Crystal, Case, Method, Remark, ΔE_r (each adsorbed species calculated separately) [eV]
surface reaction Ir(MeNC(Me)NMe)(CO)₂(a) → Ir(CH₃NC(CH₃)NCH₂)(CO)₂(a) + H(a) on Ir(111) with a preadsorbed B density of 23.6 nm⁻², "1.61 nm² cell, Me-amd: N,N'-dimethylacetamidinate", RPBE//rev-vdW-DF2, "this method puts whole depositions too far uphill; the surface itself rearranges; the layer rearranges into a higher form than its reference, and a lower one may exist; the search may have missed a lower arrangement of the layer", -1.98